First-principles data

At the DFT-r2SCAN level, the neutral point defect Ga$_{\mathrm{Rh}}$ in Sc$_3$RuRh$_2$Ga$_3$ (P-62m, #189) (27 atoms/cell) shows an average nearest-neighbor outward relaxation at the defect site of 0.064 Å and a greatest distance moved by any host atom of 0.096 Å. At the DFT-HSE06 level, the (10-10) surface of FeCo$_3$ (P-3m1, #164) (thickness t = 10.6 Å) shows a density of states N(E) averaged over approximately E$_F$ ± 0.2 eV of 0.284 states/eV per atom, a spin polarization ratio near the Fermi energy of -29.75 % and a largest on-site spin moment of 3.256 Bohr magnetons. At the MACE-MPA-0 (machine-learned potential) level, V6Ir3Rh (Amm2) shows a shear modulus (VRH average) of 69.12 GPa, an E$_{VRH}$ of 186.3 GPa, a Γ-point frequency of the computational cell's topmost phonon branch of 269.2 cm-1, a mixing enthalpy with respect to I4/mmm V$_3$Rh$_2$ and I4/mmm V$_3$Ir$_2$ of -4.431 meV atom⁻¹, a ν$_H$ of 0.348 and a polycrystalline longitudinal elastic wave velocity v$_l$ of 4.949 km/s. According to DFT (LDA), the (110) surface of pyrite-type GeN$_2$ (thickness t = 9.9 Å) has a workfunction of 5.29 eV.